{"formula": "H atom transfer from adsorbed H₂O to the Si-terminated C54-TiSi₂(111) surface, leaving OH*", "xc": "RPBE//rev-vdW-DF2", "Ea from the adsorbed reactant [eV]": 0.56, "transition-state energy relative to the gas-phase reactant [eV]": 0.61}
{"formula": "H-covered Si(001)-2×1", "case": "reaction SnH4(g) + H* → SnH3* + H2(g) (exchange with a surface group; the two bonds swap partners) at a surface Ge atom next to Si, 2.36 nm² cell", "xc": "transition-state theory on rev-vdW-DF2//r²SCAN+rVV10", "remark": "not checked against measurements", "base-10 logarithm of the per-site rate (s⁻¹, per free site) of barrier crossing from the gas at 1 Torr and 400 °C": -8.1, "base-10 logarithm of the per-site rate (s⁻¹, per free site) of barrier crossing from the gas at 1 Torr and 600 °C": -5.5, "base-10 logarithm of the per-site rate (s⁻¹, per free site) of barrier crossing from the gas at 1 Torr and 800 °C": -3.8, "base-10 logarithm of the per-site rate (s⁻¹, per free site) of barrier crossing from the gas at 1 Torr and 1000 °C": -2.6, "log10(k/s⁻¹) from the adsorbed state at 400 °C": 0.3}
{"formula": "amorphous indium gallium zinc oxide with an atomic ratio of In:Ga:Zn = 3:1:1", "case": "O atom (bonded to 2 In and 2 Ga at 1.89 to 2.28 Å), quenched, defect-free, sample ID 4", "xc": "LAK on r²SCAN geometries", "remark": "such values missed their lab check; a learned potential made the glass", "oxygen-17 quadrupolar coupling C_Q [MHz]": 1.66}
{"formula": "alpha-quartz SiO2", "sg": "P3221", "case": "As on Si's site next to interstitial H, net spin 1 μB at charge -1 and 0 μB at charge -2, in a metastable form at charge -1", "xc": "HISS + one-dimensional multiphonon theory with HSE06 coupling", "remark": "one charge is never the lowest (negative U); the pair isn't bound at some charges; one vibration describes it poorly; the repulsion is overstated; depends on where the coupling is taken; such values missed their lab check badly, and real capture can be far faster", "direct multiphonon-emission cross section for conduction-band electron capture at 300 K, q = -1 [cm²]": 6e-22}
{"formula": "wurtzite aluminum nitride", "sg": "P6₃mc", "case": "vacancy-C pair (VAl–CN), lowest-energy configuration for each charge state", "xc": "HSE06", "remark": "not checked against measurements", "ΔV_rel (q = -2, EF = EV) [Å^3]": 6.4, "ΔV_rel (q = -2, EF = EC) [Å^3]": -7.6, "dE_f/dε_∥ ((001) biaxial strain, tension positive, charge state -2, EF = E_VBM) [meV/%]": -500, "strain sensitivity of the charged-state formation energy at the VBM, q = -2, uniaxial tensile stress along [100], signed per unit tensile strain [meV/%]": -177}
{"formula": "monoclinic (P21/c) ZrO2 with Gd on 3.12% of the cation sites, Sc on 3.12% of the cation sites and compensating vacancies on 1.56% of the O sites", "case": "stress-free, one quasi-random Zr30GdScO63 cell", "xc": "HSE06", "remark": "not checked against measurements; 4f levels left out", "calculated band gap (counting any defect levels) [eV]": 5.15}
{"formula": "ZnPd₅P", "sg": "P4/mmm", "xc": "PBEsol + Boltzmann transport", "remark": "the same calculation in r2SCAN missed its lab check", "electron mean free path λ along a at 295 K, from the ρλ product and the phonon-limited resistivity [nm]": 11.0, "electron mean free path in the c direction at 295 K, as the ρλ product over the electron-phonon resistivity [nm]": 9.98, "current-weighted electron mean free path along the a axis at 295 K [nm]": 12.7, "c-axis electron mean free path at 295 K (current-weighted average) [nm]": 11.0}
{"formula": "a-GaZnO (Ga:Zn = 1:2)", "case": "Zn atom (neighbours O at 1.92, 1.94, 1.97 and 2.17 Å; nearest metal Ga at 2.91 Å; 2.41 Å from the defect) at interstitial H (charge +1; as a hydroxyl; nearest metals Zn at 2.3 Å, Zn at 2.4 Å, Ga at 2.5 Å, Zn at 2.5 Å and Zn at 2.6 Å)", "xc": "HSE06 on r²SCAN geometries", "remark": "such values missed their lab check; a learned potential made the glass", "⁶⁷Zn quadrupolar coupling constant C_Q [MHz]": 22.9, "ηQ": 0.34}
{"formula": "zinc blende aluminum arsenide", "sg": "F4̄3m", "case": "O in an interstitial position (Oᵢ), uncharged defects, concentration 1×10^20 cm^-3", "xc": "r²SCAN + T-matrix and Boltzmann transport", "remark": "this method missed its lab check; rough, as an atom is too loosely held to be harmonic", "average rate of phonon scattering by defects at 0.5 THz [ns⁻¹]": 3.1, "average rate of phonon scattering by defects at 1 THz [ns⁻¹]": 0.26, "average rate of phonon scattering by defects at 1.5 THz [ns⁻¹]": 1.7, "average rate of phonon scattering by defects at 2 THz [ns⁻¹]": 36, "average rate of phonon scattering by defects at 3 THz [ns⁻¹]": 49, "average rate of phonon scattering by defects at 4 THz [ns⁻¹]": 47}
{"formula": "bare Mo(110)", "case": "reaction SiPh(OMe)3 → C9H13O3Si* + H* (by C-H scission; SiPh(OMe)3 = trimethoxy(phenyl)silane), 1.12 nm² cell, gas at 10 Pa", "xc": "transition-state theory on r²SCAN+rVV10", "remark": "this method missed its lab check on sticking probabilities; crowded by its periodic images; with estimated vibrations", "log₁₀ of the net reaction rate per surface site (s⁻¹) at 150 °C, side reactions ignored": 3.0, "log₁₀ of the net reaction rate per surface site (s⁻¹) at 250 °C, side reactions ignored": 4.1, "log₁₀ of the net reaction rate per surface site (s⁻¹) at 350 °C, side reactions ignored": 4.2, "log₁₀ of the net reaction rate per surface site (s⁻¹) at 450 °C, side reactions ignored": 4.1}
{"formula": "(224̄3) twin boundary of TaN in its WC-type structure", "xc": "RPBE", "remark": "not checked against measurements; the cut leaves faces that lie above the crystal's plain ones", "work of separation into two free surfaces [J/m2]": 3.22}
{"formula": "rutile TiO2", "sg": "P42/mnm", "case": "Ce on Ti's site", "xc": "HSE06", "shortest Ce–O separation, defect charge +2 [Å]": 2.06, "off-center displacement of Ce (charge state +2) [Å]": 0.57, "shortest Ce–O separation, defect charge 0 [Å]": 2.14, "off-center displacement of Ce (charge state 0) [Å]": 0.16}
{"formula": "gas-phase reaction BMe2(CH2SiMe3) → BMe2 + CH2SiMe3", "xc": "ωB97M-V//PBE0-D3(BJ)", "remark": "not checked against measurements", "bond-breaking enthalpy at 298 K [kJ/mol]": 447.3, "reaction Gibbs energy, ΔrG, at T = 298 K and p = 1 bar [kJ/mol]": 387, "reaction Gibbs energy, ΔrG, at T = 500 K and p = 1 bar [kJ/mol]": 345, "reaction Gibbs energy, ΔrG, at T = 700 K and p = 1 bar [kJ/mol]": 303}
{"formula": "layered hexagonal (held flat) GaN with Sc on 41.7% of the cation sites, with the dopants confined to every second basal plane", "case": "stress-free, Ga28Sc20N48 cell", "xc": "r2SCAN", "a lattice parameter [Å]": 3.510, "c-axis lattice parameter [Å]": 4.495}
{"formula": "initially bare Al(111), after adsorbing 14.5 O per nm²", "case": "0.83 nm² cell", "xc": "RPBE//r²SCAN+rVV10", "remark": "r2SCAN+rVV10 missed its lab check on level shifts", "WF [eV]": 4.72, "work function change relative to the unmodified surface [eV]": 0.70}
{"formula": "β-Si3N4", "sg": "P63/m", "case": "vacancy of N, charge +2, spin 1/2, on the N site with 3 Si at a mean 1.73 Å, about Cs symmetry, nucleus: Si with 3 N at 1.68 Å, with the most spin", "xc": "PBEsol on HSE06 geometries", "remark": "this charge is never the stable one; the isotropic part lacks core polarization", "²⁹Si a_iso [MHz]": -103, "²⁹Si anisotropic HFCC A_aniso (A∥ = A_iso + 2A_aniso) [MHz]": -13.6}
{"formula": "an isolated pair of neutral Ar and Ru atoms", "case": "lowest electronic state found, relative to the separate atoms", "xc": "scalar-relativistic Hartree-Fock", "remark": "not checked against measurements", "interatomic potential at 0.25 Å [eV]": 8462.7, "interatomic potential at 0.3 Å [eV]": 5617.3, "interatomic potential at 0.35 Å [eV]": 3899.0, "interatomic potential at 0.4 Å [eV]": 2708.1, "interatomic potential at 0.45 Å [eV]": 1940.5, "interatomic potential at 0.5 Å [eV]": 1431.2}
{"formula": "CHNH₂/CoSi₂(111) (Si-terminated)", "xc": "rev-vdW-DF2", "net Bader charge of the adsorbate [e]": -0.93, "adsorption-induced work function change at a coverage of one adsorbate per 1.12 nm² [eV]": -0.85, "ω_max of the adsorbate (harmonic) [cm⁻¹]": 3373}
{"formula": "the aqueous conversion of [CrO2Cl2(H2O)2] (distorted octahedral, singlet) to [CrO2Cl2] (tetrahedral, singlet)", "case": "balanced by liquid water", "xc": "LC-ωPBE-D3(BJ)/SMD//B3LYP-D4 with no outer waters", "remark": "not checked against measurements", "standard free energy change ΔG° at 25 °C [kJ/mol]": -21.3}
{"formula": "a-InGaZnO₄ (low density, 5.53 g/cc)", "case": "Zn atom (neighbours O at 1.96, 1.98, 2.01 and 2.02 Å; H at 1.73 Å; nearest metal Zn at 2.81 Å; 1.73 Å from the defect) at interstitial H (charge 0; as H on metal; nearest metals Zn at 1.7 Å, Zn at 1.8 Å, Ga at 2.6 Å, Ga at 3.3 Å and Zn at 3.3 Å)", "xc": "r2SCAN", "remark": "a learned potential made the glass; this form is never the stable one in HSE06", "s-projected atomic spin population (PAW sphere) [electrons]": -0.014, "spin-up minus spin-down p occupancy of the atom's PAW sphere [electrons]": -0.008, "spin-up minus spin-down d occupation in the atom's PAW sphere [electrons]": 0.098}
{"formula": "the gas-phase dissociation Co(CO)2(NO)(NCMe)⁺ → Co(CO)2(NO) + MeCN⁺", "case": "NCMe: acetonitrile", "xc": "ωB97M-V//ωB97X-D3(BJ)", "remark": "not checked against measurements; spin-contaminated", "ΔE of dissociation at 0 K [eV]": 6.34}
{"formula": "gaseous MnI(CO)4", "case": "name: tetracarbonyliodomanganese", "xc": "r²SCAN-D4//ωB97X-D3(BJ)", "remark": "not checked against measurements", "adiabatic EA [eV]": 2.74}
{"formula": "rutile-type TiO₂ with 1 substitutional Nd on the Ti sublattice and 1 interstitial H per 8-formula-unit cell", "case": "minimum-energy configuration among those examined, no residual stress, sp. gr. P1, rutile parent-cell axes (a ≤ b)", "xc": "PBEsol on r²SCAN+rVV10 geometries", "remark": "not checked against measurements; the rutile cell is partly reconstructed", "mean O Born charge Z* parallel to a [e]": -2.68, "mean Born effective charge Z*bb of O [e]": -2.65, "mean Z*cc(O) [e]": -3.15, "mean H Born charge Z* parallel to a [e]": 0.90, "mean Born effective charge Z*bb of H [e]": 0.41, "mean Z*cc(H) [e]": 0.31}
{"formula": "aqueous conversion of [Pb(H3SiO4)(H2O)3]⁺ (distorted seesaw, singlet, ligand bound by 1 O, protonated at O ×3) to [Pb(H3SiO4)(H2O)2]⁺ (trigonal pyramidal, singlet, ligand bound by 1 O, protonated at O ×3)", "case": "balanced by liquid water; ligand, in any protonation state: silicate", "xc": "r²SCAN-D4/SMD//B3LYP-D4 with no outer waters", "remark": "not checked against measurements", "standard free energy change ΔG° at 25 °C [kJ/mol]": -1.1}
{"formula": "the gas-phase dissociative ionization e⁻ + GaHI2 → GaI2 + H⁺ + 2 e⁻", "xc": "B2GP-PLYP-D3(BJ)//ωB97X-D3(BJ)", "remark": "not checked against measurements", "thermochemical threshold at 0 K [eV]": 16.52}
{"formula": "(011) twin boundary in monoclinic HfO₂", "xc": "PBEsol", "remark": "not checked against measurements; may depend on the cell's size", "grain boundary formation energy [J/m2]": 0.677}
{"formula": "the reaction AlHCl2* → AlCl2* + H* on Al/Ir-terminated IrAl(110)", "xc": "harmonic transition-state theory on r²SCAN+rVV10//rev-vdW-DF2", "remark": "the same calculation in rev-vdW-DF2 missed its lab check on barriers; a bond is so stretched that an adsorbate may be little more than its pieces", "log10 of the rate constant of the forward reaction in s⁻¹ at 200 °C": 11.5, "log10 of the rate constant of the forward reaction in s⁻¹ at 300 °C": 11.8, "log10 of the rate constant of the forward reaction in s⁻¹ at 400 °C": 12.0}
{"formula": "layered hexagonal ZnO co-doped with 25 cat% Li and 25 cat% Sc, held flat", "case": "zero stress, one Zn₂₄Li₁₂Sc₁₂O₄₈ special quasirandom structure (SQS)", "xc": "r2SCAN", "remark": "not checked against measurements", "ΔE relative to wurtzite [meV per formula unit]": 2.1}
{"formula": "SiIN(C(CH3)(NCH3))(CH3) adsorbed on Sc/Si-terminated ScSi(010) (axes c < a < b)", "xc": "rev-vdW-DF2", "remark": "the program warned about an electronic state; some starts fell apart, so it may be short-lived", "net Bader charge of the adsorbate [e]": -1.68, "adsorption-induced work function change at a coverage of one adsorbate per 1.16 nm² [eV]": 0.42, "ω_max of the adsorbate (harmonic) [cm⁻¹]": 3001}
{"formula": "the reaction CH3NCH2* → CH2NCH2* + H* on Ir(111)", "xc": "harmonic transition-state theory on RPBE//rev-vdW-DF2", "log10 of the rate constant of the forward reaction in s⁻¹ at 200 °C": 4.8, "log10 of the rate constant of the forward reaction in s⁻¹ at 300 °C": 6.3, "log10 of the rate constant of the forward reaction in s⁻¹ at 400 °C": 7.3, "log10 of the site-normalized backward rate constant in s⁻¹ at unit coverages, 300 °C": 7.5, "log10 of the reactive uptake coefficient per gas-surface collision at T = 300 °C": -5.3}
{"formula": "gallium arsenide", "sg": "F4̄3m", "case": "periodically ordered alloy containing 1 P_As per 8 As lattice sites, F4̄3m Ga₈As₇P cell, zero net charge, [111] tensile loading, transverse and shear stresses relaxed", "xc": "RPBE", "true stress at 1% tensile strain [GPa]": 1.14, "true stress at 2.5% tensile strain [GPa]": 2.76, "true stress at 5% tensile strain [GPa]": 5.22, "true stress at 7.5% tensile strain [GPa]": 7.27, "true stress at 10% tensile strain [GPa]": 8.80, "true stress at 12.5% tensile strain [GPa]": 9.68}
{"formula": "isolated Li⁰–Y⁰ atom pair", "case": "zero of energy at infinitely separated atoms, lowest electronic state obtained", "xc": "scalar-relativistic MP2", "remark": "not checked against measurements", "interatomic potential at 0.1 Å [eV]": 8118.3, "interatomic potential at 0.125 Å [eV]": 5621.3, "interatomic potential at 0.15 Å [eV]": 4067.9, "interatomic potential at 0.2 Å [eV]": 2352.8, "interatomic potential at 0.25 Å [eV]": 1513.3, "interatomic potential at 0.3 Å [eV]": 1048.5}